1. CuRu2Sc3 (#65): DFT-HSE06 electronic density of states near the Fermi level (within about 0.2 eV) 0.310 states/eV per atom
2. GaCu2AgO4 (#121): PBEsol+U maximum site-projected spin moment 0.696 μB
3. In3Tl2Br3I2 (#12): DFT (LDA) E_form -0.84 eV atom⁻¹
4. Ge3Ga3Sb3SeS2 (#157): SevenNet-0+D3(BJ) (machine-learned potential) volume 24.8 A^3/atom
5. Ba2Ag5BiS6 (C2/m): DFT-r2SCAN E_form -0.89 eV atom⁻¹
6. C2INO (P-1), at 2 GPa: rVV10 (remark: without LO-TO splitting) highest optical phonon frequency at Γ 2187 cm-1
7. PbSr3O4 (#38): DFT-HSE06 calculated E_g (direct) 2.678 eV
8. copper(II) selenide (CuSe) (#59), constrained to the CuTe lattice: OFR2 calculated band-gap energy 0.00 eV
9. Al3Ir2Sc (#191): BLYP (remark: doubtful: it includes the strain energy of another functional's geometry) E_form -0.83 eV atom⁻¹
10. HfSr2S4 (#55): r2SCAN+D3(BJ) (remark: doubtful: it includes the strain energy of another functional's geometry) E_form -2.28 eV atom⁻¹
11. VTi5CN5 (#156): r2SCAN+D3(BJ)-ATM volume 9.4 A^3/atom
12. AuMg2Eu (#63): DFT-HSE06 electronic density of states near the Fermi level (within about 0.2 eV) 0.439 states/eV per atom, DOS spin polarization near E_F 8.38 %, G_Hill 20.58 GPa, Hill-averaged Young's modulus 52.32 GPa, maximum site-projected spin moment 6.988 μB, isotropic Poisson ratio (VRH) 0.271